Simulation summary

At the r2SCAN level, Y2AuGa2 (space group C2/m) shows a bandgap calculated with spin–orbit coupling (SOC) of 0.00 eV.
According to HSE06, Sb2AsP (space group R3m) has a bandgap calculated with spin–orbit coupling (SOC) of 0.00 eV.
According to r2SCAN, SrNiSn2Ge (space group I4mm) has a bandgap calculated with spin–orbit coupling (SOC) of 0.00 eV.
According to r2SCAN+rVV10, BaSn3Sb4 (space group Pnma) has a bandgap calculated with spin–orbit coupling (SOC) of 0.00 eV.
According to r2SCAN, Pd14PtAg (space group Amm2) has a bandgap calculated with spin–orbit coupling (SOC) of 0.00 eV.
According to r2SCAN, K2Pt3PuO12 (space group R-3m) has a bandgap calculated with spin–orbit coupling (SOC) of 0.00 eV.
At the r2SCAN level, Ca2PtGe2Si (space group Fmmm) shows a bandgap calculated with spin–orbit coupling (SOC) of 0.00 eV.
At the HSE06 level, PbZr4S8 (space group R-3m) shows a bandgap calculated with spin–orbit coupling (SOC) of 0.00 eV.
At the HSE06 level, Ca2BiSb (space group R3m) shows a bandgap calculated with spin–orbit coupling (SOC) of 0.00 eV.
According to r2SCAN, Ca2FePt4Ge3 (space group P-4m2) has a bandgap calculated with spin–orbit coupling (SOC) of 0.00 eV.
At the r2SCAN level, MnIrZn2 (space group P4/mmm) shows a bandgap calculated with spin–orbit coupling (SOC) of 0.00 eV.
According to r2SCAN, Sc2HfC2 (space group R-3m) has a bandgap calculated with spin–orbit coupling (SOC) of 0.00 eV.
According to HSE06, HfZr2Ni2Pd2As4 (space group Pm) has a bandgap calculated with spin–orbit coupling (SOC) of 0.00 eV.
According to r2SCAN, Ta5Fe4Ru (space group P4/mmm) has a bandgap calculated with spin–orbit coupling (SOC) of 0.00 eV.
At the r2SCAN+rVV10 level, Ag2AuSnTe4 (space group I-42m) shows a bandgap calculated with spin–orbit coupling (SOC) of 0.00 eV.
According to HSE06, Ta2PtSe4S2 (space group C2/m) has a bandgap calculated with spin–orbit coupling (SOC) of 0.00 eV.
According to HSE06, YGaSn (space group P3m1) has a bandgap calculated with spin–orbit coupling (SOC) of 0.00 eV.
According to r2SCAN+rVV10, La10NiSb5 (space group Pmc21) has a bandgap calculated with spin–orbit coupling (SOC) of 0.00 eV.
According to r2SCAN+rVV10, Rb3Pa2USe6 (space group C2/m) has a bandgap calculated with spin–orbit coupling (SOC) of 0.00 eV.
At the r2SCAN+rVV10 level, BaZrSb2 (space group R-3m) shows a bandgap calculated with spin–orbit coupling (SOC) of 0.00 eV.
According to r2SCAN, Cs3Re2SF10 (space group I4/mmm) has a bandgap calculated with spin–orbit coupling (SOC) of 0.00 eV.
At the r2SCAN level, La3Tl2Sn5 (space group Cmmm) shows a bandgap calculated with spin–orbit coupling (SOC) of 0.00 eV.
At the r2SCAN level, Ca2ZnSn2 (space group C2/m) shows a bandgap calculated with spin–orbit coupling (SOC) of 0.00 eV.
According to r2SCAN+rVV10, ordered Sr0.5Ca0.5AuSb (space group P-3m1) has a bandgap calculated with spin–orbit coupling (SOC) of 0.00 eV.